{"compound": "YZrAl2", "space_group": "Pmmm, orthorhombic", "method": "r²SCAN", "Y 4d electron count per atom (filled states)": 2.2, "centre of gravity of the occupied Y 4d states with respect to the Fermi energy [eV]": -1.93, "Zr 4d electron count per atom (filled states)": 3.2, "centre of gravity of the occupied Zr 4d states with respect to the Fermi energy [eV]": -1.77, "Al 3p electron count per atom (filled states)": 2.2, "centre of gravity of the occupied Al 3p states with respect to the Fermi energy [eV]": -2.44}
{"compound": "YPtGe", "space_group": "P-6m2", "method": "r²SCAN", "Ge 4p electron count per atom (filled states)": 3.0, "centre of gravity of the occupied Ge 4p states with respect to the Fermi energy [eV]": -3.18}
{"compound": "CoNiSb6", "space_group": "C2/m, monoclinic", "method": "r²SCAN", "Co 3d electron count per atom (filled states)": 8.1, "centre of gravity of the occupied Co 3d states with respect to the Fermi energy [eV]": -2.14, "Ni 3d electron count per atom (filled states)": 8.9, "centre of gravity of the occupied Ni 3d states with respect to the Fermi energy [eV]": -2.78, "Sb 5s electron count per atom (filled states)": 1.7, "centre of gravity of the occupied Sb 5s states with respect to the Fermi energy [eV]": -9.74}
{"compound": "Sc4Bi2N", "space_group": "I4/mmm, tetragonal", "method": "r²SCAN", "N 2p electron count per atom (filled states)": 4.2, "centre of gravity of the occupied N 2p states with respect to the Fermi energy [eV]": -4.79}
{"compound": "C6H13Cl2NO", "space_group": "P-1, triclinic", "method": "r²SCAN+rVV10", "C 2p electron count per atom (filled states)": 2.8, "C 2p-band center vs. VBM (occupied states) [eV]": -5.16, "H 1s electron count per atom (filled states)": 0.7, "H 1s-band center vs. VBM (occupied states) [eV]": -5.26, "O 2p electron count per atom (filled states)": 4.5, "O 2p-band center vs. VBM (occupied states) [eV]": -3.46}
{"compound": "Ba5RhSb2", "space_group": "Pbam, orthorhombic", "method": "r²SCAN+rVV10", "Ba 5p electron count per atom (filled states)": 6.0, "centre of gravity of the occupied Ba 5p states with respect to the Fermi energy [eV]": -14.17, "Rh 4d electron count per atom (filled states)": 9.1, "centre of gravity of the occupied Rh 4d states with respect to the Fermi energy [eV]": -1.90, "Sb 5s electron count per atom (filled states)": 1.8, "centre of gravity of the occupied Sb 5s states with respect to the Fermi energy [eV]": -8.67}
{"compound": "Pb4Hf2Sb2O13", "space_group": "Imm2, orthorhombic", "method": "r²SCAN", "Sb 5s electron count per atom (filled states)": 0.7, "Sb 5s-band center vs. VBM (occupied states) [eV]": -8.14, "Sb 5p electron count per atom (filled states)": 1.0, "Sb 5p-band center vs. VBM (occupied states) [eV]": -4.78, "O 2p electron count per atom (filled states)": 5.0, "O 2p-band center vs. VBM (occupied states) [eV]": -2.36}
{"compound": "Sr8PtSi2O14", "space_group": "C2, monoclinic", "method": "r²SCAN", "Pt 5d electron count per atom (filled states)": 7.6, "Pt 5d-band center vs. VBM (occupied states) [eV]": -3.54, "Si 3p electron count per atom (filled states)": 0.9, "Si 3p-band center vs. VBM (occupied states) [eV]": -4.84, "O 2p electron count per atom (filled states)": 5.2, "O 2p-band center vs. VBM (occupied states) [eV]": -2.94}
{"compound": "K3ZnF6", "space_group": "P21/c, monoclinic", "method": "r²SCAN", "K 3p electron count per atom (filled states)": 6.0, "centre of gravity of the occupied K 3p states with respect to the Fermi energy [eV]": -10.21, "Zn 3d electron count per atom (filled states)": 9.7, "centre of gravity of the occupied Zn 3d states with respect to the Fermi energy [eV]": -4.73, "F 2p electron count per atom (filled states)": 5.7, "centre of gravity of the occupied F 2p states with respect to the Fermi energy [eV]": -1.73}
{"compound": "Sc2Ni4GaGe3", "space_group": "P-4m2, tetragonal", "method": "r²SCAN", "Sc 3d electron count per atom (filled states)": 1.8, "centre of gravity of the occupied Sc 3d states with respect to the Fermi energy [eV]": -2.12, "Ni 3d electron count per atom (filled states)": 8.9, "centre of gravity of the occupied Ni 3d states with respect to the Fermi energy [eV]": -2.28, "Ga 4s electron count per atom (filled states)": 1.2, "centre of gravity of the occupied Ga 4s states with respect to the Fermi energy [eV]": -7.17}
{"compound": "Ba2MnCl6", "space_group": "P21/c", "method": "r²SCAN+U+rVV10", "Ba 5p electron count per atom (filled states)": 6.0, "Ba 5p-band center vs. VBM (occupied states) [eV]": -11.39, "Mn 3d electron count per atom (filled states)": 5.2, "Mn 3d-band center vs. VBM (occupied states) [eV]": -2.72, "Cl 3p electron count per atom (filled states)": 5.7, "Cl 3p-band center vs. VBM (occupied states) [eV]": -2.17}
{"compound": "La2AlVO6", "space_group": "P21/c, monoclinic", "method": "r²SCAN+U", "V 3d electron count per atom (filled states)": 3.1, "V 3d-band center vs. VBM (occupied states) [eV]": -2.40, "O 2p electron count per atom (filled states)": 4.9, "O 2p-band center vs. VBM (occupied states) [eV]": -3.99}
{"compound": "C15H15MnN5O4", "space_group": "P-1, triclinic", "method": "r²SCAN+rVV10", "Mn 3d electron count per atom (filled states)": 5.2, "Mn 3d-band center vs. VBM (occupied states) [eV]": -1.62, "C 2p electron count per atom (filled states)": 2.6, "C 2p-band center vs. VBM (occupied states) [eV]": -5.89, "O 2p electron count per atom (filled states)": 4.7, "O 2p-band center vs. VBM (occupied states) [eV]": -4.29}
{"compound": "Fr3TeF8", "space_group": "I-42m, tetragonal", "method": "r²SCAN", "Te 5s electron count per atom (filled states)": 1.4, "Te 5s-band center vs. VBM (occupied states) [eV]": -9.47, "Te 5p electron count per atom (filled states)": 1.3, "Te 5p-band center vs. VBM (occupied states) [eV]": -6.59, "F 2p electron count per atom (filled states)": 5.6, "F 2p-band center vs. VBM (occupied states) [eV]": -3.79}
{"compound": "CuFe2(P2O7)2", "space_group": "P21/c, monoclinic", "method": "r²SCAN+U", "O 2p electron count per atom (filled states)": 5.1, "O 2p-band center vs. VBM (occupied states) [eV]": -3.45}
{"compound": "CaLaAgAu", "space_group": "F-43m, cubic", "method": "r²SCAN", "La 5d electron count per atom (filled states)": 2.7, "centre of gravity of the occupied La 5d states with respect to the Fermi energy [eV]": -1.98, "La 4f electron count per atom (filled states)": 0.1, "centre of gravity of the occupied La 4f states with respect to the Fermi energy [eV]": -2.25, "Ag 4d electron count per atom (filled states)": 9.8, "centre of gravity of the occupied Ag 4d states with respect to the Fermi energy [eV]": -5.16}
{"compound": "NaAgZrCl6", "space_group": "P-31c, trigonal", "method": "r²SCAN+rVV10", "Ag 4d electron count per atom (filled states)": 9.9, "Ag 4d-band center vs. VBM (occupied states) [eV]": -1.40, "Zr 4d electron count per atom (filled states)": 2.3, "Cl 3p electron count per atom (filled states)": 5.5, "Cl 3p-band center vs. VBM (occupied states) [eV]": -2.60}
{"compound": "Pb2MgIrO6", "space_group": "P21/c, monoclinic", "method": "r²SCAN", "Pb 6s electron count per atom (filled states)": 1.8, "centre of gravity of the occupied Pb 6s states with respect to the Fermi energy [eV]": -6.36, "Pb 6p electron count per atom (filled states)": 0.9, "centre of gravity of the occupied Pb 6p states with respect to the Fermi energy [eV]": -4.01, "Ir 5d electron count per atom (filled states)": 6.1, "centre of gravity of the occupied Ir 5d states with respect to the Fermi energy [eV]": -5.12}
{"compound": "Cs2TlScBr6", "space_group": "R-3", "method": "r²SCAN+rVV10", "Cs 5p electron count per atom (filled states)": 6.0, "Cs 5p-band center vs. VBM (occupied states) [eV]": -7.03, "Tl 6s electron count per atom (filled states)": 1.9, "Tl 6s-band center vs. VBM (occupied states) [eV]": -3.22, "Tl 6p electron count per atom (filled states)": 0.9, "Sc 3d electron count per atom (filled states)": 1.6}
{"compound": "Ca2Pd5Sb2", "space_group": "P4/mmm", "method": "r²SCAN", "Pd 4d electron count per atom (filled states)": 9.5, "centre of gravity of the occupied Pd 4d states with respect to the Fermi energy [eV]": -2.83, "Sb 5s electron count per atom (filled states)": 1.6, "centre of gravity of the occupied Sb 5s states with respect to the Fermi energy [eV]": -10.15, "Sb 5p electron count per atom (filled states)": 3.7, "centre of gravity of the occupied Sb 5p states with respect to the Fermi energy [eV]": -3.68}
{"compound": "Ba2La2Bi2P", "space_group": "I4/mmm", "method": "r²SCAN+rVV10", "Ba 5p electron count per atom (filled states)": 6.0, "centre of gravity of the occupied Ba 5p states with respect to the Fermi energy [eV]": -14.85, "La 5d electron count per atom (filled states)": 2.1, "La 4f electron count per atom (filled states)": 0.2, "centre of gravity of the occupied La 4f states with respect to the Fermi energy [eV]": -1.97, "Bi 6s electron count per atom (filled states)": 1.8}
{"compound": "Ti6O11(OH)2", "space_group": "C2/m, monoclinic", "method": "r²SCAN", "Ti 3d electron count per atom (filled states)": 1.9, "Ti 3d-band center vs. VBM (occupied states) [eV]": -2.85, "O 2p electron count per atom (filled states)": 4.9, "O 2p-band center vs. VBM (occupied states) [eV]": -2.15, "H 1s electron count per atom (filled states)": 0.3, "H 1s-band center vs. VBM (occupied states) [eV]": -5.83}
{"compound": "SrIn4Sn", "space_group": "P6/mmm, hexagonal", "method": "r²SCAN", "In 5s electron count per atom (filled states)": 1.3, "centre of gravity of the occupied In 5s states with respect to the Fermi energy [eV]": -5.13, "In 5p electron count per atom (filled states)": 2.1, "centre of gravity of the occupied In 5p states with respect to the Fermi energy [eV]": -2.92, "Sn 5s electron count per atom (filled states)": 1.6, "centre of gravity of the occupied Sn 5s states with respect to the Fermi energy [eV]": -6.36}
{"compound": "Tl2AgNp2Se6", "space_group": "P-1, triclinic", "method": "r²SCAN+rVV10", "Tl 6s electron count per atom (filled states)": 1.9, "centre of gravity of the occupied Tl 6s states with respect to the Fermi energy [eV]": -4.32, "Tl 6p electron count per atom (filled states)": 1.0, "Ag 4d electron count per atom (filled states)": 9.7, "centre of gravity of the occupied Ag 4d states with respect to the Fermi energy [eV]": -3.75, "Np 6d electron count per atom (filled states)": 2.3}